Simulation summary

compound	system	method	remark	result
Ta at the Σ9 (221)[1-10] symmetric tilt grain boundary in fcc Rh	substituting on the most open Rh site, one solute atom per 0.87 nm²	DFT (r2SCAN)	this method missed its lab check	solute segregation energy, referenced to a substitutional site in bulk Rh (negative values favour segregation) 0.06 eV
Al at the coincidence interface of Rh(111) with O-terminated α-quartz SiO2(0001)	one solute atom per 0.81 nm², matched at 13:4 surface cells, rotated by 13.9°, SiO2 strained by -1.5% and -1.5%	DFT-PBEsol	not checked against measurements; an idealized interface, with no sites tried inside the SiO2; may depend strongly on the coverage	segregation energy at the preferred site with respect to the substitutional position in bulk Rh (negative = exothermic) -2.47 eV
magnesium at the coincidence-lattice interface of rhodium (111) with the nitrogen-terminated (111) face of TiN	substituting on the most compressed Rh site, one solute atom per 1.00 nm², matched at 16:13 surface cells, rotated by 13.9°, TiN strained by -0.4% and -0.4%	DFT (r2SCAN)	not checked against measurements; an idealized interface, with no sites tried inside the TiN	solute segregation energy, referenced to a substitutional site in bulk Rh (negative values favour segregation) -0.94 eV
Mn at the coincidence-site interface formed by Rh(111) and wurtzite-type AlN(000-1) with N termination	substituting on the most open Rh site, one solute atom per 0.75 nm², matched at 4:3 surface cells, rotated by 30°, AlN strained by -0.1% and -0.1%	DFT (r2SCAN)	not checked against measurements; an idealized interface, with no sites tried inside the AlN	solute segregation energy, referenced to a substitutional site in bulk Rh (negative values favour segregation) -0.59 eV
Zn segregant at the Ta-terminated Rh(111)/WC-type TaN(0001) coincidence interface	substituting for Rh 3.3 Å from the interface plane, one solute atom per 1.00 nm², matched at 16:13 surface cells, rotated by 13.9°, TaN strained by 1.5% and 1.5%	DFT (r2SCAN)	not checked against measurements; an idealized interface, with no sites tried inside the TaN	solute segregation energy, referenced to a substitutional site in bulk Rh (negative values favour segregation) -0.11 eV
Zr at the Rh(111)/α-Al2O3(0001) coincidence interface with Al-terminated α-Al2O3	substituting on the most open Rh site, one solute atom per 0.75 nm², matched at 3:1 surface cells, rotated by 30°, Al2O3 strained by -2.2% and -2.2%	DFT (r2SCAN)	not checked against measurements; an idealized interface, with no sites tried inside the Al2O3; the cell's two interfaces act on each other across the thin layer; a lower structure may exist; a lower, rearranged form isn't counted; the host has moments that may be an artifact	solute segregation energy, referenced to a substitutional site in bulk Rh (negative values favour segregation) -0.37 eV
Si at the coincidence-site interface formed by joining Rh(111) to Ti(0001)	one solute atom per 1.00 nm², matched at 16:13 surface cells, rotated by 13.9°, Ti strained by 1.6% and 1.6%	DFT-PBEsol	not checked against measurements; an idealized interface, with no sites tried inside the Ti; a lower structure may exist	segregation energy at the preferred site with respect to the substitutional position in bulk Rh (negative = exothermic) 0.02 eV
palladium at the coincidence-lattice interface of rhodium (111) with the (0001) face of β-phase Si3N4	substituting for Rh 0.9 Å from the interface plane, one solute atom per 1.56 nm², matched at 25:3 surface cells, rotated by 30°, Si3N4 strained by 2% and 2%	DFT (r2SCAN)	not checked against measurements; an idealized interface, with no sites tried inside the Si3N4	solute segregation energy, referenced to a substitutional site in bulk Rh (negative values favour segregation) -0.40 eV